[r²SCAN] Sc3Au5 [P-62m]: average interband ε₂ between 800 and 2500 nm = 40
[r²SCAN] WCr₂Ni₉ [P4/mmm, #123]: average interband ε₂ between 800 and 2500 nm = 53